| formula | symmetry | case | theory | remark | result |
|---|---|---|---|---|---|
| Ga2 Mg1 N4 Sn1 | Fmm2 | - | HSE06 hybrid DFT | - | onset energy of strong light absorption (abs. coeff. 10/μm) 4.044 eV; optical reflectance for 589 nm light 15.59 %; optical constant n at 589 nm 2.305; k (589 nm) 0.000; optical constant n at 193 nm 2.659; k (193 nm) 0.766 |
| Ta4WCr3N4 | Amm2 | - | PBEsol+DMFT | doubtful: differences from other cells or methods may come from unequal k-meshes, smearings or other settings | quasiparticle mass enhancement 1.145 |
| S6 Sn1 Ti1 Zr1 | R3 | - | HSE12s | - | calculated bandgap 1.3 eV |
| Cl6 La1 Li2 Rb1 | R-3 | - | GGA-PBEsol | - | lowest zone-center optical phonon frequency (negative if imaginary) 46.81 cm^-1 |
| C6H13ClN2 | Cmc21 | at a pressure of 3 GPa | TASK | doubtful | reciprocal of the direction-averaged inverse hole effective mass 5.827 m_e |
| Fe2 Pt2 Rh3 | C2/m | at the lattice parameters of Ir2Rh3Pt2 | r²SCAN+rVV10 | - | magnetization M 1.3 μ_B/atom |
| In2CoNiSn2 | R3m | - | r2SCAN meta-GGA | - | atomic volume 19 Å³/atom |
| C14H22Cl2Cu2N4O2 | P-1 | at a pressure of 4 GPa | rVV10 | - | lowest zone-center optical phonon frequency (negative if imaginary) 21.55 cm^-1 |